When Ti5C2N3 (space group R-3m) is calculated with r2SCAN, the density is 5.21 g/cm³, the energy above competing phases is 6 meV/atom, the cohesive energy is 6.89 eV/atom and the states at Fermi level is 0.34 per eV per atom.
We ran r2SCAN+rVV10 on SnPbAg2Te3 (space group Pnma) and found that its density is 7.17 g/cm³, its energy above competing phases is 84 meV/atom and its cohesive energy is 3.09 eV/atom.
We ran r2SCAN on AgLiO (space group Cmme) and found that its density is 5.92 g/cm³, its energy above competing phases is 72 meV/atom and its cohesive energy is 3.48 eV/atom.
We ran r2SCAN on Hg2Sb4O5Br4 (space group P21/c) and found that its density is 5.49 g/cm³, its energy above competing phases is 16 meV/atom and its cohesive energy is 3.10 eV/atom.
We ran r2SCAN on K2Li2ZrTe4 (space group C2/m) and found that its density is 4.21 g/cm³, its energy above competing phases is -3 meV/atom and its cohesive energy is 3.40 eV/atom.
When Mg3Y3N5 (space group R3m) is calculated with r2SCAN, the density is 4.51 g/cm³, the energy above competing phases is 48 meV/atom and the cohesive energy is 5.21 eV/atom.
We ran r2SCAN+rVV10 on K3BN2 (space group Pnnm) and found that its density is 2.35 g/cm³, its energy above competing phases is 18 meV/atom and its cohesive energy is 3.69 eV/atom.
Experimentally, AgGaTe2 (I-42d) has a density of 5.96 g/cm³ (chalcopyrite) and a cohesive energy of 2.81 eV per atom (heat of atomization). When AgGaTe2 (space group I-42d) is calculated with r2SCAN+rVV10, the density is 5.96 g/cm³, the energy above competing phases is -25 meV/atom and the cohesive energy is 3.10 eV/atom.
We ran PBE on Cd4Zr3Sc (space group I4/mmm) and found that its density is 7.29 g/cm³, its energy above competing phases is 51 meV/atom, its cohesive energy is 3.33 eV/atom and its states at Fermi level is 1.00 per eV per atom.
When TaCaO2N (space group Pmc21) is calculated with r2SCAN, the density is 7.23 g/cm³, the energy above competing phases is 1 meV/atom and the cohesive energy is 6.75 eV/atom.
We ran r2SCAN on Pb6Sn(CO3)7 (space group P1) (no spin) and found that its density is 6.43 g/cm³ and its cohesive energy is 5.26 eV/atom.
We ran r2SCAN on MgB8O6 (space group P-3) and found that its density is 2.30 g/cm³ and its cohesive energy is 6.08 eV/atom.